At the phonons at Γ and the response to a field (r²SCAN+rVV10) level, Bi2AlSe4Br (C2/m, No. 12) shows a static relative permittivity supplied to AMSET of 29.3 and a ħω_po of 21 meV.

According to phonons at Γ and the response to a field (r²SCAN), Ag2AlBSe4 (I-4, No. 82) has a static relative permittivity supplied to AMSET of 9.4 and a ħω_po of 24 meV.

At the phonons at Γ and the response to a field (r²SCAN) level, GaAl2N3 (Cm, No. 8) shows a static relative permittivity supplied to AMSET of 8.7 and a ħω_po of 104 meV.

According to phonons at Γ and the response to a field (r²SCAN+rVV10), CuHg2AlTe4 (I-4, No. 82) (temperature: 300, bands: hse06, carriers: holes, doping: 19) has a static relative permittivity supplied to AMSET of 16.9 and a ħω_po of 12 meV.

According to phonons at Γ and the response to a field (r²SCAN+rVV10), ZrGe2O6 (P4_2/mnm, No. 136) (temperature: 900, bands: hse06, carriers: holes, doping: 19) has a static relative permittivity supplied to AMSET of 24.6 and a ħω_po of 70 meV.

At the phonons at Γ and the response to a field (r²SCAN+rVV10) level, Cd2SeS (P3m1, No. 156) shows a static relative permittivity supplied to AMSET of 9.2 and a ħω_po of 31 meV.

According to phonons at Γ and the response to a field (r²SCAN), SrCaSn (Pnma) has a static relative permittivity supplied to AMSET of 23.0 and a ħω_po of 17 meV.

At the phonons at Γ and the response to a field (r²SCAN) level, ZnSnAsP (I2_12_12_1, No. 24) shows a static relative permittivity supplied to AMSET of 14.2 and a ħω_po of 35 meV.

According to phonons at Γ and the response to a field (r²SCAN), Ag2BiO3 (Pnn2, No. 34) has a static relative permittivity supplied to AMSET of 21.2 and a ħω_po of 34 meV.

According to phonons at Γ and the response to a field (r²SCAN+rVV10), K2WSe4 (Pnma, No. 62) has a static relative permittivity supplied to AMSET of 8.6 and a ħω_po of 15 meV.

At the phonons at Γ and the response to a field (r²SCAN+rVV10) level, NaLaSe4 (P4/nbm) (temperature: 600, carriers: electrons, doping: 19) shows a static relative permittivity supplied to AMSET of 11.6 and a ħω_po of 23 meV.

At the phonons at Γ and the response to a field (r²SCAN) level, cubic Sr2Si (temperature: 900, bands: hse06, carriers: electrons, doping: 19) shows a static relative permittivity supplied to AMSET of 16.1 and a ħω_po of 30 meV.